Simulation summary

[rVV10] TaCdI4 (tantalum cadmium iodide) (C2/m, No. 12) (remark: doubtful: the cells may be in different spin or electronic states, so their differences needn't come from the stated change): lowest optical phonon at the zone centre (negative if imaginary) = 38.40 cm⁻¹
[PET-OMAD-S+D3(BJ) (machine-learned potential)] wurtzite GaAs (P63mc), -3% biaxial strain in the (11-20) plane: lowest optical phonon at the zone centre (negative if imaginary) = 45.29 cm⁻¹
[HISS] CsScS2 (P63/mmc), -4.5% uniaxial strain along [1-100], other dimensions held: lowest optical phonon at the zone centre (negative if imaginary) = 51.34 cm⁻¹
[MACE-MPA-0 (machine-learned potential)] CsSr2SbO (P4/mmm): lowest optical phonon at the zone centre (negative if imaginary) = -49.50 cm⁻¹
[DFT (PBEsol)] Lu2PdAg (P4/mmm), +1.5% uniaxial strain along [110]: lowest optical phonon at the zone centre (negative if imaginary) = 66.05 cm⁻¹
[DFT (PBEsol)] CsKPbF6 (cesium potassium lead fluoride) (P3m1, No. 156), -3% biaxial strain in the (0001) plane: lowest optical phonon at the zone centre (negative if imaginary) = -34.21 cm⁻¹, mean electronic relative permittivity = 2.435, long-wavelength refractive index (mean over directions) = 1.560, birefringence (extraordinary less ordinary index) = -0.021
[SevenNet-0 (machine-learned potential)] TaTi3CN3 (P-6m2, No. 187): lowest optical phonon at the zone centre (negative if imaginary) = 109.0 cm⁻¹
[SOGGA] CaCuO2 (P4/mmm), +1% biaxial strain in the (100) plane: lowest optical phonon at the zone centre (negative if imaginary) = 109.2 cm⁻¹